Simulation summary

SnCaGeO5 [C2/c] by HSE => ΔEf -2.15 eV atom⁻¹
PaNdO4 [R-3m] by r²SCAN => ΔEf -3.96 eV atom⁻¹
PdGa20Sn4O40 [C2/m] by r2SCANh => ΔEf -1.98 eV atom⁻¹
Cd3Pd4Mn [P21/m] by r²SCAN => ΔEf -0.46 eV atom⁻¹
Na2Si7As6 [C2/m] by r2SCAN+rVV10 => ΔEf -0.22 eV atom⁻¹
Pd6Pb2B [Fm-3m] by r²SCAN => ΔEf -0.28 eV atom⁻¹
MoGe2 [Fddd] by r²SCAN => ΔEf -0.08 eV atom⁻¹
Tc3Mg2Ge [P63/mmc] by GGA-PBEsol => ΔEf 0.06 eV atom⁻¹
BaCaC2O6 [P21/m] by r²SCAN => ΔEf -2.44 eV atom⁻¹
Cu6AgO8 [Pmn21] by r²SCAN => ΔEf -0.61 eV atom⁻¹
Ag16Al15SbSe24S8 [P1] by r2SCANh => ΔEf -0.78 eV atom⁻¹
AlCuPt3 [Cmcm] by r²SCAN => ΔEf -0.63 eV atom⁻¹